aqueous-phase F⁻ attack that cleaves the Si–N bond of the SiN_x model cluster Si(OH)3-N(SiH3)2, 1 M etchant, 3 more waters treated explicitly, associative channel / LC-ωPBE-D3(BJ)/SMD//B3LYP-D4 (remark: this method missed its lab check; the change with temperature is unreliable; ωB97M-V's Si-N barriers are far below those from measured etch rates) / log10 of the Eyring rate per bond in s⁻¹ (80 °C, 1 mol/L of etchant) -1.5